Calculated properties

hexagonal V₄InAlC₂ in #187 by DFT-PBEsol => lowest zone-center optical phonon frequency (negative if imaginary) 83.77 cm⁻¹, phonon-induced electrical resistivity parallel to the basal plane at 300 K 16.71 μΩ-cm, c-axis ρe-ph at 300 K 40.92 μΩ-cm, electron-phonon coupling constant λ 0.269, mean free path le of conduction electrons at 300 K 6.450 nm
tetragonal MgIrGa in #107 by PET-OMat-S (machine-learned potential) => V/N 16 A^3/atom